Computed values

Calculations on K4BeAs2 [R-3m] with DFT-HSE06 yield a computed lowest direct bandgap of 1.54 eV, a ρ of 2.16 g/cc and a formation energy with respect to competing phases of -54 meV per atom. With r2SCAN+rVV10, we obtain for Sr2PO3N [Pnma] a ΔHf of -2.71 eV atom⁻¹. With Boltzmann equation in the hybrid HSE06, we obtain for CrVO4-type vanadium(III) phosphate (remark: without scattering by spins) a ratio of κL along the most conductive direction to that along the least conductive at 300 K (Boltzmann transport, HSE06) of 1.34, a lattice thermal conductivity along the least conductive direction at 300 K (BTE, HSE06) of 18.94 W m⁻¹ K⁻¹, a direction-averaged lattice thermal conductivity κ_lat at 300 K from the HSE06 phonon BTE of 21.28 W m⁻¹ K⁻¹ and a κl,avg (HSE06, T = 300 K, grain size 50 nm) of 10.2 W m⁻¹ K⁻¹. Calculations on zinc-blende BePo [F-43m] with DFT-r2SCAN yield a shear modulus G of 35 GPa and an elastic modulus of 85 GPa.